Relaxed structures from a DFT study of S on C's site at the 90° Shockley partial in C (Fd-3m)

They can include metastable forms and reference structures, such as a clean host or a free molecule. Learned potentials proposed many of the starting structures, and made any amorphous part.

The defect in the dipole's cell (C575S, charge -1, net moment 1 μB), relaxed in r2SCAN:
576
Lattice="12.3639 -12.4029 0.0097 13.8274 12.4029 -0.0127 0 0 10.0687" pbc="T T T"
C 14.35 -10.037 0.009
C 14.285 -8.492 0.006
C 15.706 -7.96 0.006
C 15.691 -6.434 0.006
C 12.804 -5.921 0.005
C 12.821 -4.377 0.007
C 17.145 -4.411 0.009
C 14.285 -3.872 0.007
C 18.59 -3.925 0.022
C 5.401 -3.847 0.002
C 9.899 -3.84 0.003
C 18.622 -2.4 0.034
C 22.829 -2.417 -0.001
C 9.96 -2.287 0.007
C 14.351 -2.33 0.007
C 2.365 -1.816 0.013
C 11.476 -1.789 0.008
C 15.818 -1.837 0.003
C 2.203 -0.248 0.027
C 11.626 -0.244 0.019
C 0.72 0.262 0.007
C 4.984 0.317 0.043
C 13.11 0.26 0.008
C 13.246 1.806 0.01
C 4.839 1.893 0.004
C 8.997 1.931 0.019
C 14.73 2.312 0.009
C 10.428 2.378 0.009
C 19.252 3.807 0.039
C 10.484 3.904 0.007
C 14.808 3.858 0.008
C 11.93 4.397 0.006
C 16.293 4.363 0.011
C 20.759 4.373 0.006
C 11.954 5.928 0.005
C 16.314 5.921 0.006
C 7.639 5.95 0
C 9.08 6.441 0.013
C 13.4 6.44 0.003
C 17.786 6.442 0.007
C 9.076 7.951 0.027
C 13.384 7.98 -0.001
C 17.767 8.009 -0.001
C 10.503 8.466 -0.002
C 14.823 8.504 -0.002
C 14.762 10.05 -0.005
C 20.06 -1.929 0.122
C 19.169 2.214 0.08
C 8.775 0.448 0.174
C 20.392 -0.446 0.415
C 7.275 0.459 0.842
C 21.892 -0.408 1.075
C 6.948 1.946 1.138
S 21.362 1.927 1.082
C 10.784 -10.592 1.242
C 7.662 -3.814 1.232
C 7.674 -2.233 1.202
C 9.263 -1.74 1.249
C 18.053 -0.352 1.249
C 15.282 0.239 1.25
C 24.755 0.237 1.236
C 8.327 2.477 1.249
C 5.485 4.461 1.23
C 12.597 10.028 1.249
C 13.864 12.134 1.247
C 12.197 -10.054 1.262
C 12.117 -8.505 1.26
C 16.43 -8.468 1.259
C 9.15 -8.01 1.257
C 13.55 -7.981 1.264
C 9.145 -6.436 1.256
C 13.528 -6.439 1.264
C 17.843 -6.437 1.255
C 19.286 -5.952 1.267
C 6.173 -5.935 1.269
C 10.611 -5.915 1.262
C 14.972 -5.925 1.265
C 19.291 -4.453 1.28
C 10.624 -4.36 1.264
C 14.99 -4.393 1.266
C 6.168 -4.347 1.259
C 20.721 -3.961 1.316
C 12.105 -3.857 1.266
C 16.438 -3.897 1.267
C 16.492 -2.365 1.268
C 3.132 -2.322 1.273
C 12.171 -2.312 1.269
C 17.932 -1.893 1.277
C 22.121 -1.933 1.256
C 4.592 -1.761 1.281
C 13.658 -1.808 1.266
C 13.791 -0.264 1.262
C 4.44 -0.199 1.34
C 9.515 -0.189 1.312
C 2.898 0.292 1.3
C 10.971 0.283 1.286
C 11.098 1.833 1.272
C 15.426 1.785 1.267
C 2.723 1.855 1.263
C 12.559 2.33 1.27
C 16.933 2.275 1.277
C 4.107 2.404 1.256
C 17.012 3.835 1.271
C 12.632 3.872 1.267
C 8.347 3.962 1.259
C 21.5 3.984 1.259
C 18.512 4.339 1.286
C 9.784 4.428 1.265
C 14.096 4.38 1.267
C 9.799 5.939 1.27
C 14.122 5.925 1.263
C 18.525 5.925 1.269
C 11.236 6.442 1.264
C 15.583 6.441 1.263
C 11.225 7.968 1.262
C 15.566 7.994 1.259
C 12.651 8.49 1.257
C 17.021 8.527 1.259
C 14.009 10.564 1.251
C 20.718 -2.461 1.352
C 19.591 1.644 1.439
C 19.463 0.135 1.489
C 7.372 -0.158 2.316
C 7.021 -1.698 2.45
C 6.209 2.472 2.434
C 12.94 -10.569 2.522
C 14.347 -10.035 2.528
C 9.904 -8.529 2.51
C 14.283 -8.494 2.523
C 11.362 -7.997 2.516
C 15.705 -7.967 2.522
C 6.906 -6.452 2.536
C 11.341 -6.441 2.519
C 15.689 -6.442 2.522
C 8.392 -5.92 2.517
C 12.8 -5.926 2.522
C 17.124 -5.938 2.519
C 12.819 -4.381 2.524
C 17.135 -4.428 2.526
C 8.396 -4.339 2.51
C 18.574 -3.962 2.532
C 14.282 -3.875 2.525
C 5.432 -3.817 2.524
C 9.892 -3.835 2.524
C 18.587 -2.479 2.544
C 22.827 -2.404 2.523
C 9.943 -2.277 2.53
C 14.347 -2.333 2.525
C 5.391 -2.22 2.514
C 2.355 -1.817 2.526
C 11.469 -1.785 2.533
C 15.806 -1.838 2.525
C 15.925 -0.29 2.517
C 24.056 -0.305 2.483
C 2.196 -0.247 2.534
C 11.619 -0.243 2.549
C 17.369 0.179 2.497
C 22.541 0.169 2.468
C 0.72 0.263 2.515
C 13.112 0.261 2.536
C 22.377 1.708 2.53
C 13.246 1.807 2.531
C 4.814 1.943 2.523
C 8.966 1.88 2.518
C 14.729 2.312 2.531
C 23.806 2.318 2.481
C 10.414 2.355 2.527
C 10.476 3.893 2.524
C 14.807 3.859 2.527
C 6.205 3.968 2.472
C 11.926 4.39 2.524
C 16.291 4.365 2.529
C 20.752 4.367 2.519
C 7.633 4.457 2.51
C 11.951 5.924 2.522
C 16.315 5.926 2.523
C 7.64 5.957 2.522
C 9.082 6.441 2.532
C 13.398 6.438 2.521
C 17.791 6.451 2.524
C 9.078 7.946 2.546
C 13.382 7.979 2.517
C 17.777 8.026 2.517
C 10.501 8.47 2.525
C 14.82 8.503 2.516
C 14.757 10.049 2.511
C 11.858 10.54 2.505
C 8.823 0.318 2.554
C 17.578 1.745 2.591
C 19.107 2.225 2.643
C 19.228 3.811 2.562
C 19.969 -1.944 2.652
C 5.034 0.446 2.695
C 19.624 -0.464 2.953
C 6.524 0.454 3.375
C 18.127 -0.453 3.629
C 21.95 -0.331 3.742
C 24.747 0.242 3.747
C 6.853 1.934 3.669
C 10.752 -10.591 3.763
C 12.181 -10.055 3.775
C 12.109 -8.507 3.776
C 16.428 -8.463 3.785
C 9.157 -8.015 3.773
C 13.547 -7.983 3.78
C 9.136 -6.445 3.774
C 13.526 -6.442 3.781
C 17.845 -6.437 3.775
C 6.172 -5.931 3.79
C 10.606 -5.924 3.778
C 14.97 -5.928 3.782
C 19.286 -5.947 3.789
C 10.621 -4.366 3.78
C 14.988 -4.398 3.784
C 19.291 -4.445 3.8
C 6.167 -4.347 3.782
C 20.725 -3.956 3.821
C 12.104 -3.861 3.783
C 16.433 -3.905 3.784
C 7.657 -3.814 3.768
C 16.483 -2.381 3.786
C 3.122 -2.331 3.78
C 12.173 -2.315 3.786
C 7.667 -2.23 3.751
C 17.916 -1.934 3.778
C 22.091 -1.898 3.78
C 4.56 -1.762 3.777
C 13.659 -1.809 3.785
C 9.224 -1.74 3.809
C 13.793 -0.263 3.791
C 4.292 -0.192 3.837
C 15.272 0.24 3.783
C 2.848 0.286 3.801
C 10.921 0.289 3.821
C 11.088 1.833 3.792
C 15.41 1.789 3.803
C 2.717 1.859 3.78
C 12.556 2.328 3.788
C 16.905 2.285 3.812
C 21.57 2.285 3.774
C 4.107 2.42 3.783
C 8.292 2.396 3.759
C 17.005 3.843 3.796
C 21.521 3.845 3.766
C 8.33 3.925 3.768
C 12.63 3.872 3.785
C 9.775 4.41 3.781
C 14.096 4.379 3.785
C 18.509 4.352 3.802
C 5.487 4.457 3.751
C 9.793 5.93 3.786
C 14.122 5.924 3.781
C 18.523 5.929 3.788
C 11.235 6.435 3.78
C 15.582 6.439 3.781
C 11.224 7.96 3.777
C 15.564 7.991 3.775
C 12.65 8.49 3.774
C 17.016 8.523 3.774
C 12.595 10.032 3.767
C 14.009 10.566 3.767
C 13.868 12.137 3.756
C 20.713 -2.451 3.855
C 9.369 -0.194 3.859
C 20.092 1.717 3.872
C 20.484 0.177 3.988
C 6.431 -0.177 4.829
C 12.935 -10.568 5.037
C 14.346 -10.036 5.042
C 9.913 -8.526 5.032
C 14.284 -8.492 5.039
C 11.366 -7.994 5.035
C 15.706 -7.959 5.039
C 6.918 -6.464 5.044
C 11.341 -6.441 5.037
C 15.691 -6.434 5.04
C 8.394 -5.929 5.033
C 12.8 -5.925 5.04
C 17.131 -5.927 5.036
C 8.4 -4.35 5.025
C 12.819 -4.38 5.042
C 17.147 -4.408 5.044
C 14.285 -3.873 5.042
C 5.401 -3.846 5.039
C 9.897 -3.843 5.038
C 22.826 -2.422 5.033
C 5.343 -2.291 5.028
C 9.959 -2.288 5.042
C 14.351 -2.33 5.043
C 2.363 -1.815 5.048
C 11.475 -1.79 5.043
C 15.822 -1.834 5.039
C 6.798 -1.724 4.961
C 15.985 -0.292 5.014
C 24.092 -0.289 5.006
C 17.538 0.191 4.977
C 22.64 0.187 4.977
C 0.716 0.264 5.043
C 13.108 0.259 5.045
C 17.674 1.738 5.031
C 22.365 1.76 5.026
C 4.841 1.894 5.037
C 23.813 2.327 5.017
C 10.428 2.378 5.044
C 6.212 2.452 4.965
C 10.484 3.904 5.042
C 14.806 3.859 5.047
C 6.201 3.958 5
C 20.754 4.347 5.034
C 7.633 4.447 5.024
C 11.929 4.397 5.042
C 16.292 4.366 5.049
C 7.639 5.95 5.034
C 11.953 5.928 5.04
C 16.314 5.922 5.043
C 9.08 6.439 5.047
C 13.399 6.441 5.038
C 17.785 6.444 5.043
C 13.383 7.981 5.034
C 17.767 8.01 5.035
C 10.502 8.463 5.033
C 14.822 8.505 5.033
C 14.759 10.052 5.03
C 11.857 10.541 5.02
C 18.593 -3.923 5.057
C 18.629 -2.395 5.068
C 2.203 -0.247 5.062
C 11.625 -0.244 5.055
C 4.985 0.318 5.077
C 13.241 1.806 5.05
C 8.997 1.931 5.053
C 19.246 2.227 5.088
C 14.723 2.312 5.052
C 19.26 3.813 5.057
C 9.075 7.948 5.06
C 20.073 -1.932 5.154
C 8.775 0.448 5.209
C 20.402 -0.452 5.447
C 7.275 0.459 5.876
C 21.902 -0.446 6.122
C 7.675 -2.233 6.237
C 6.948 1.946 6.173
C 10.765 -10.587 6.281
C 12.192 -10.052 6.288
C 12.117 -8.504 6.292
C 16.431 -8.468 6.292
C 9.154 -8.028 6.293
C 13.552 -7.98 6.296
C 9.131 -6.451 6.293
C 13.529 -6.438 6.297
C 17.844 -6.437 6.289
C 19.286 -5.953 6.302
C 6.18 -5.941 6.305
C 10.605 -5.927 6.297
C 14.974 -5.923 6.298
C 19.291 -4.454 6.314
C 10.619 -4.366 6.298
C 14.993 -4.389 6.3
C 6.17 -4.348 6.293
C 12.103 -3.86 6.301
C 16.444 -3.892 6.301
C 7.663 -3.815 6.266
C 16.503 -2.355 6.301
C 3.132 -2.322 6.308
C 12.169 -2.314 6.304
C 17.954 -1.878 6.311
C 22.118 -1.943 6.294
C 4.592 -1.76 6.315
C 13.659 -1.808 6.301
C 9.263 -1.74 6.284
C 13.793 -0.264 6.297
C 18.095 -0.318 6.279
C 9.515 -0.189 6.347
C 15.289 0.24 6.284
C 24.748 0.244 6.271
C 2.902 0.292 6.332
C 10.97 0.283 6.321
C 11.096 1.833 6.308
C 15.436 1.784 6.301
C 2.728 1.856 6.293
C 21.547 2.219 6.288
C 12.556 2.33 6.306
C 16.968 2.274 6.307
C 4.111 2.405 6.287
C 8.327 2.477 6.284
C 17.026 3.834 6.305
C 21.496 3.816 6.289
C 12.631 3.873 6.302
C 8.347 3.962 6.294
C 18.528 4.337 6.318
C 9.784 4.428 6.299
C 14.096 4.38 6.302
C 5.486 4.461 6.264
C 9.799 5.939 6.304
C 14.122 5.925 6.299
C 18.532 5.922 6.303
C 11.236 6.442 6.299
C 15.583 6.441 6.298
C 11.224 7.967 6.296
C 15.566 7.994 6.294
C 12.65 8.492 6.291
C 17.021 8.527 6.293
C 12.592 10.032 6.283
C 14.006 10.566 6.285
C 13.863 12.137 6.28
C 20.722 -3.965 6.351
C 20.718 -2.469 6.389
C 4.441 -0.199 6.374
C 19.898 1.698 6.386
C 19.552 0.16 6.513
C 7.372 -0.158 7.35
C 12.958 -10.567 7.544
C 9.922 -8.528 7.545
C 11.373 -7.994 7.549
C 8.397 -4.34 7.543
C 5.392 -2.22 7.547
C 7.021 -1.698 7.484
C 15.941 -0.285 7.546
C 24.049 -0.294 7.507
C 17.402 0.188 7.521
C 22.499 0.196 7.467
C 0.728 0.263 7.544
C 22.362 1.761 7.501
C 23.833 2.32 7.514
C 6.21 2.472 7.468
C 6.205 3.968 7.506
C 7.633 4.457 7.544
C 14.821 8.503 7.549
C 14.757 10.048 7.544
C 11.854 10.545 7.538
C 14.358 -10.034 7.553
C 14.289 -8.492 7.554
C 15.708 -7.965 7.554
C 6.921 -6.466 7.561
C 11.345 -6.441 7.553
C 15.691 -6.44 7.556
C 8.395 -5.925 7.551
C 12.803 -5.924 7.555
C 17.126 -5.936 7.552
C 12.821 -4.38 7.558
C 17.139 -4.425 7.56
C 18.577 -3.959 7.566
C 14.285 -3.872 7.558
C 5.433 -3.817 7.556
C 9.892 -3.836 7.558
C 18.595 -2.473 7.578
C 22.826 -2.405 7.56
C 9.943 -2.278 7.564
C 14.352 -2.331 7.558
C 2.357 -1.818 7.559
C 11.469 -1.786 7.567
C 15.816 -1.833 7.557
C 2.199 -0.247 7.565
C 11.619 -0.243 7.583
C 8.822 0.318 7.588
C 13.114 0.261 7.569
C 17.651 1.737 7.588
C 13.248 1.806 7.562
C 4.815 1.943 7.556
C 8.965 1.88 7.552
C 19.259 2.236 7.641
C 14.736 2.311 7.56
C 10.412 2.355 7.562
C 19.266 3.809 7.6
C 10.475 3.893 7.559
C 14.812 3.858 7.559
C 20.764 4.343 7.563
C 11.926 4.39 7.559
C 16.3 4.363 7.561
C 11.951 5.924 7.557
C 16.319 5.924 7.556
C 7.639 5.957 7.556
C 9.082 6.44 7.568
C 13.398 6.438 7.555
C 17.795 6.447 7.558
C 9.078 7.945 7.582
C 13.382 7.979 7.55
C 17.778 8.025 7.55
C 10.501 8.469 7.559
C 19.976 -1.941 7.688
C 5.035 0.446 7.729
C 19.655 -0.451 7.991
C 6.524 0.455 8.409
C 18.141 -0.447 8.662
C 6.852 1.934 8.704
C 10.825 -10.583 8.772
C 12.223 -10.053 8.787
C 12.126 -8.503 8.806
C 16.429 -8.463 8.819
C 9.176 -8.008 8.81
C 13.555 -7.979 8.812
C 9.144 -6.441 8.809
C 13.531 -6.439 8.814
C 17.846 -6.436 8.809
C 6.176 -5.932 8.816
C 10.612 -5.92 8.812
C 14.972 -5.926 8.815
C 19.286 -5.946 8.824
C 10.624 -4.364 8.814
C 14.99 -4.395 8.817
C 19.291 -4.444 8.834
C 6.168 -4.348 8.809
C 12.106 -3.859 8.816
C 16.436 -3.903 8.817
C 7.658 -3.814 8.801
C 16.487 -2.378 8.819
C 3.123 -2.331 8.813
C 12.174 -2.314 8.819
C 7.667 -2.23 8.784
C 17.921 -1.93 8.81
C 22.091 -1.894 8.812
C 4.56 -1.762 8.811
C 13.661 -1.808 8.817
C 9.224 -1.74 8.843
C 13.796 -0.262 8.821
C 21.958 -0.328 8.767
C 15.279 0.241 8.81
C 24.766 0.241 8.771
C 2.849 0.286 8.835
C 11.089 1.833 8.825
C 15.427 1.787 8.819
C 2.72 1.859 8.812
C 12.558 2.328 8.82
C 16.936 2.282 8.822
C 21.667 2.288 8.785
C 4.109 2.42 8.816
C 8.292 2.396 8.794
C 17.018 3.839 8.824
C 21.551 3.845 8.813
C 8.33 3.926 8.803
C 12.631 3.872 8.817
C 18.521 4.343 8.84
C 9.774 4.41 8.815
C 14.098 4.378 8.817
C 5.488 4.457 8.785
C 9.793 5.93 8.821
C 14.123 5.923 8.814
C 18.529 5.925 8.82
C 11.235 6.435 8.814
C 15.583 6.438 8.814
C 11.225 7.96 8.812
C 15.565 7.99 8.808
C 12.652 8.489 8.806
C 17.017 8.522 8.807
C 12.599 10.029 8.798
C 14.013 10.564 8.798
C 13.876 12.133 8.782
C 20.725 -3.953 8.857
C 20.713 -2.448 8.893
C 4.292 -0.192 8.871
C 9.369 -0.194 8.893
C 10.921 0.289 8.854
C 20.51 0.178 9.046
C 20.171 1.712 8.953
C 6.431 -0.177 9.863
C 22.618 1.729 9.905
C 10.099 -10.071 10.012
C 6.798 -1.724 9.995
C 15.981 -0.294 10.044
C 24.118 -0.31 10.029
C 17.522 0.184 10.011
C 22.703 0.18 9.969
C 6.211 2.452 10.001
C 6.2 3.958 10.035
C 12.946 -10.57 10.07
C 9.939 -8.519 10.058
C 11.378 -7.985 10.068
C 6.912 -6.451 10.066
C 11.35 -6.434 10.071
C 8.398 -5.922 10.065
C 17.13 -5.928 10.071
C 8.402 -4.348 10.058
C 5.344 -2.292 10.061
C 17.647 1.733 10.055
C 7.632 4.447 10.059
C 11.869 10.533 10.051
